DFT results

HSE gives Pb-site Cr in tetragonal lead titanate [#99] a nearest-neighbour Cr–O distance, charge state +3 of 1.52 Å, a Cr dopant offset from the lattice site at q = +3 of 0.92 Å, a nearest-neighbour Cr–O distance, charge state +1 of 1.85 Å, a Cr dopant offset from the lattice site at q = +1 of 0.73 Å, a nearest-neighbour Cr–O distance, charge state 0 of 1.98 Å and a Cr dopant offset from the lattice site at q = 0 of 1.11 Å.

r2SCAN ΔSCF on r2SCAN+rVV10 geometries predicts that a Cl atom (bonded to B; accepting an H bond from O; one of 2 alike) of intact adsorbed BCl3 on α-cristobalite SiO2(101) with 4.9 single silanols per nm² (coverage 0.61 per nm²) (remark: its lab check passed, but had no case like this) has a binding energy E_b of the chlorine 2p3/2 level with respect to the vacuum level of the surface without adsorbates (calibrated to one measured line) of 205.01 eV.

PBEsol on HSE06 geometries predicts that the model's 3 Hf atoms bonded to six O in the monoclinic HfO2 in a stack of m-HfO₂(001) on a-SiO₂ (remark: atoms' shifts narrowly missed their lab check; one small model of the interface; the frozen core made Hf's shifts 21% too large in test molecules) has a mean initial-state Hf 4f binding-energy shift (relative to the mean line inside the monoclinic HfO2) of -0.39 eV, a lowest initial-state Hf 4f binding-energy shift (relative to the mean line inside the monoclinic HfO2) of -0.49 eV and a highest initial-state Hf 4f binding-energy shift (relative to the mean line inside the monoclinic HfO2) of -0.24 eV.

vdW-DF2 gives NH₂(ads) on clean Mo(110) (molecularly adsorbed at 0.89 per nm²) a shortest interfacial N-Mo bond, adsorbate N to substrate Mo of 2.23 Å.

RPBE on rescaled r2SCAN geometries predicts that a free-standing 1.17 nm thick (010) film of NiSi [Pnma] (7 atomic layers, with 3.5 N atoms/nm² adsorbed in an ordered layer on the top face) has an electronic density of states D(E_F) per atom of the conducting material of 0.291 states/(eV atom).

r2SCAN + Boltzmann transport with a constant mean free path predicts that orthorhombic AlY₃C₃ [#51] (structure optimized with r2SCAN, axes chosen so that c > a > b) (remark: not checked against measurements; without dispersion, so weakly bound layers or chains may lie too far apart) has a transverse orbital magnetoresistance Δρ/ρ at Bλ = 100 T nm (averaged over three axes) of 0.84 %, a transverse orbital magnetoresistance Δρ/ρ at Bλ = 1000 T nm (averaged over three axes) of 36 %, a longitudinal orbital magnetoresistance Δρ/ρ at Bℓ = 100 T nm, averaged over three axes of 0.28 % and a longitudinal orbital magnetoresistance Δρ/ρ at Bℓ = 1000 T nm, averaged over three axes of 6.4 %.

r2SCAN+rVV10 with spin–orbit coupling gives (N_Te–V_Te) pair, both in one Te plane, in free-standing trigonal-prismatic (2H) monolayer MoTe₂ (remark: such values missed their lab check) a (+/0) CTL above the VBM of -0.27 eV, a (+/0) CTL below the CBM of 1.31 eV, an ε(+1/0) vs. vacuum of -5.21 eV, a (0/-) CTL above the VBM of 0.42 eV, a (0/-) CTL below the CBM of 0.62 eV and an ε(0/-1) vs. vacuum of -4.53 eV.

RPBE//rev-vdW-DF2 gives the reaction CH2CCHC* → CHCCHC* + H* on Ru(10-11) a forward barrier E_a,fwd, referenced to the adsorbed reactant of 0.44 eV.

r2SCAN+rVV10//rev-vdW-DF2 predicts that the reaction Rh(acac)(cod)* → Rh(cyclo[CH2CH2CHCHCH2CHCHCH])(acac)* + H* on Rh(111) precovered with 1.3 acac per nm² (1.57 nm² cell, acac: acetylacetonate, cod: 1,5-cyclooctadiene) (remark: the same calculation in rev-vdW-DF2 missed its lab check on clean surfaces' barriers; the slab's lower magnetic state isn't used) has a forward barrier E_a,fwd, referenced to the adsorbed reactant of 0.76 eV and a ΔE_a,app (covered − clean), with gas-phase reference states of 0.38 eV.

rev-vdW-DF2 gives the band of the antisymmetric Si-H stretch of SiH2 bonded to Ge and Si (one mode per cell) at the reacting site after the step Si2H6(g) → Si2H5* + H* (at neighbouring atoms of two dimers in one row (bare Si and bare Ge)) on clean 2×1-reconstructed Si(001) surface (in-plane cell area of 2.4 nm²) (remark: the product may have lower forms) a wave number (harmonic) of 2138 1/cm.

r²SCAN predicts that an In atom (neighbours O at 2.05, 2.07, 2.10, 2.18 and 2.28 Å; nearest metal Zn at 3.00 Å; 3.04 Å from the defect) at interstitial H (charge 0; as H on metal; nearest metals Zn at 1.7 Å, In at 2.6 Å, In at 2.8 Å, In at 3.0 Å and Ga at 3.2 Å) in amorphous InGaZnO₄ with a low mass density of 4.75 g cm⁻³ (remark: a learned potential made the glass; the structure isn't a minimum in HSE06; this form is never the stable one in HSE06) has a s-orbital spin population in the atom's PAW sphere of -0.001 electrons, a l = 1 projected spin population in the atom's PAW augmentation sphere of -0.001 electrons and a d component of the site-projected spin magnetisation (PAW sphere) of 0.000 electrons.

r2SCAN+rVV10//rev-vdW-DF2 predicts that CH₂N* -> CH₂* + N* on PtSi(011) with Si termination, in the b < a < c setting (remark: not checked against measurements; the surface itself rearranges) has a ΔE of reaction with adsorbates at infinite separation of 1.11 eV.

LAK on r2SCAN geometries gives an In atom (bonded to 5 O at 2.04 to 2.21 Å) in amorphous In₂O₃ (defect-free, melt-quenched sample 2) (remark: such values missed their lab check, which had only other elements; a learned potential made the glass) a ¹¹⁵In quadrupolar coupling constant C_Q of -74 MHz.

HSE06 on r2SCAN geometries predicts that an In atom (bonded to 6 O; 2.51 Å from the defect) at interstitial H (charge +1; as a hydroxyl; nearest metals Zn at 2.4 Å, Zn at 2.5 Å, In at 2.5 Å, Zn at 2.5 Å and Ga at 2.6 Å) in amorphous InGaZnO_x (In/Ga/Zn molar ratio 5/1/6) (remark: such values missed their lab check, which had only other elements; a learned potential made the glass) has a ¹¹⁵In quadrupolar coupling constant C_Q of -243 MHz.

ωB97X-D3(BJ) predicts that the reactant complex of the gas-phase ligand exchange IrCl(CO)3 + AlH3 → IrH(CO)3 + AlH2Cl (singlet) has a r(Al–Cl) for the bond made in the reaction of 3.85 Å and an Al-Cl Mayer bond order (bond formed by the reaction) of 0.03.

rev-vdW-DF2 predicts that subsurface interstitial H under the Al-terminated RuAl(100) surface (1.4 H atoms/nm², most stable site up to 2.15 Å deep) (remark: this method missed its lab check on pure metals; has an imaginary mode, so a lower structure may lie near) has an E_abs = E(host + H) − E(host) − ½ E(H₂, gas) of 0.46 eV and an E_rel with respect to H_ads of 0.72 eV.